Within DFT (r2SCAN), CaMgMnN₂ in P3m1, trigonal is found to have a D_calc of 3.78 g/cm^3, an energy above the convex hull of competing phases of 76 meV per atom and a cohesive energy of the solid of 4.14 eV atom⁻¹.
Within DFT (r2SCAN), MoCrC in Pna21 is found to have a formation enthalpy of -0.02 eV atom⁻¹.
BaTa3Zn5 in P-3m1 was studied in DFT (r2SCAN), where its D_calc equals 8.66 g/cm^3, its energy above the convex hull of competing phases equals 47 meV per atom and its DOS at the Fermi level equals 0.48 per eV per atom.
NaCoH₄ in Cmcm, orthorhombic was studied in DFT (r2SCAN), where its K0 equals 46 GPa.